hexagonal tantalum disilicide was studied in PBEsol + SOC, where its temperature coefficient of resistivity at 300 K equals 0.40 % per K, its resistivity ρ at T = 77 K equals 3.7 micro-ohm cm, its 300 K resistivity of a 8 nm line along the most conductive of the three axes equals 36 micro-ohm cm, its current-weighted electron mean free path at 300 K equals 7.7 nm, its transport relaxation time τ_tr (Drude model, 300 K) equals 12 fs and its electronic heat conductivity λ_e at 300 K by the Wiedemann–Franz–Lorenz law equals 22 W/(m·K).